First-principles data

tetragonal RbSr₂LaF₈ (space group I4/mmm), temperature: 300, mass of: Rb, mass: 204.0 by Boltzmann equation in PET-MAD, on a structure that the potential relaxed and DFT didn't, with Rb's mass set to 204 -> average κL at 300 K (MLIP, BTE, one element's mass modified) 3.17 W/m·K, largest eigenvalue of the κl tensor at 300 K (Peierls–Boltzmann equation, machine-learned force field, mass of one species rescaled) 3.22 W/m·K, Boltzmann-transport lattice thermal conductivity κl along the poorest-conducting direction at 300 K from a machine-learned force field after mass substitution on one element 3.08 W/m·K, ratio of κph along the most conductive direction to that along the least conductive at 300 K with one element assigned a different mass (Boltzmann transport, ML force field) 1.04, mean lattice thermal conductivity κl at 300 K from Boltzmann transport using an ML potential, with all elements monoisotopic and one assigned a different mass 3.18 W/m·K, average fractional linewidth Γ/ω at T = 300 K from the ML-potential phonon BTE with a fictitious mass for one atomic species 3.6 %
orthorhombic Li₃Sr₂Cu₂N₃ (space group Cmmm), temperature: 300, mass of: Cu, mass: 6.9 by Boltzmann equation in PET-MAD, on a structure that the potential relaxed and DFT didn't, with Cu's mass set to 6.9 -> average κL at 300 K (MLIP, BTE, one element's mass modified) 13.44 W/m·K, largest eigenvalue of the κl tensor at 300 K (Peierls–Boltzmann equation, machine-learned force field, mass of one species rescaled) 25.31 W/m·K, Boltzmann-transport lattice thermal conductivity κl along the poorest-conducting direction at 300 K from a machine-learned force field after mass substitution on one element 4.44 W/m·K, ratio of κph along the most conductive direction to that along the least conductive at 300 K with one element assigned a different mass (Boltzmann transport, ML force field) 5.70, mean lattice thermal conductivity κl at 300 K from Boltzmann transport using an ML potential, with all elements monoisotopic and one assigned a different mass 14 W/m·K, average fractional linewidth Γ/ω at T = 300 K from the ML-potential phonon BTE with a fictitious mass for one atomic species 2.2 %